Calculated properties

entrance-channel complex of the protolysis TaBr$_{5}$(g) + (CH$_{3}$)$_{3}$CNH$_{2}$(g) → Ta((CH$_{3}$)$_{3}$CNH)Br$_{4}$(g) + HBr(g), spin multiplicity 1 by ωB97X-D3(BJ) → r(Ta–Br) of the scissile bond 2.48 angstrom, Mayer bond order (MBO) of the Ta–Br bond cleaved during the reaction 1.11, r(H–N) of the scissile bond 1.02 angstrom, Mayer bond order (MBO) of the H–N bond cleaved during the reaction 0.95, r_Ta–N (bond formed during the reaction) 2.35 angstrom, Mayer bond order (MBO) of the Ta–N bond created during the reaction 0.42